Computed values

H-terminated Si(110) (one H per top-layer Si atom), reaction Si-H* + MoO2Cl2 → Si-(MoO2Cl2·H)*, 1.25 nm² cell by r2SCAN+rVV10 => H-Mo distance at the transition state (a bond that the reaction forms) 1.87 Å, O-Si distance at the transition state (a bond that the reaction forms) 2.25 Å, Si-H distance at the transition state (a bond that the reaction breaks) 1.64 Å, lower bound on the transition state's imaginary frequency 189 cm-1